PdCuSi3Ge in R3m | r²SCAN+rVV10 (remark: doubtful: the cell and its end members may not have kept one structure) | energy of mixing from PdCuSi4 and PdCuGe4 in the R-3m structure: 17.77 meV/atom